- Li₄Dy₃TmS₈ in R3̄m, No. 166: r²SCAN effective mass of holes in the a–b plane 2.2 m_e, hole effective mass along [001] 0.45 m_e
- C14H14ClN in P-1: r2SCAN+rVV10 hole effective mass at 22° from the normal to the bc plane 2.7 m_e, m*h (9° off [11̄1̄]) 6.3 m_e, m*h (13° off [011̄]) 35 m_e
- CsZnO in Immm, No. 71: r2SCAN+rVV10 mh* along a 0.40 m_e, b-axis hole mass mh,b 2.8 m_e
- sodium cadmium sulfate in C2/c, No. 15: r²SCAN m*h (9° off [101̄]) 2.2 m_e, m*h (18° off [101]) 3.2 m_e, b-axis hole mass mh,b 7.9 m_e
- Mn5CrO12 in C2/m: r2SCAN+U+rVV10 b-axis hole mass mh,b 1.7 m_e, mh* along a 1.7 m_e
- Cs₂TiP₂ in Ibam, No. 72: r2SCAN+rVV10 hole effective mass along [001] 0.16 m_e, b-axis hole mass mh,b 0.99 m_e, mh* along a 2.6 m_e
- wurtzite-stannite Cu2ZnGeS4 in Pmn21: r²SCAN mh* along a 0.41 m_e, hole effective mass along [001] 1.8 m_e, b-axis hole mass mh,b 2.4 m_e
- KFeSeS in C2, No. 5: r2SCAN+rVV10 effective mass of holes at 13° to the c-axis 0.70 m_e, b-axis hole mass mh,b 1.2 m_e, hole effective mass at 13° from the normal to the bc plane 4.8 m_e
- LiInPu₂Cl₈ in P2/m, No. 10: r2SCAN+rVV10 b-axis hole mass mh,b 6.9 m_e, m*h (9° off [101]) 10 m_e, m*h (10° off [101̄]) 14 m_e
- Cs₄Pm₃BiS₈ in R3̄m, No. 166: r2SCAN+rVV10 effective mass of holes in the a–b plane 1.0 m_e, hole effective mass along [001] 4.1 m_e
- BaSc₄Si₅O₁₇ in P2₁/m, No. 11: r²SCAN hole mass 5° off the a-axis 9.0 m_e, b-axis hole mass mh,b 15 m_e, hole eff. mass (5° from ab-plane normal) 22 m_e
- manganese selenite in P2₁/c, No. 14: r2SCAN+U m*h (9° off [101]) 4.3 m_e, b-axis hole mass mh,b 9.3 m_e, m*h (9° off [101̄]) 10 m_e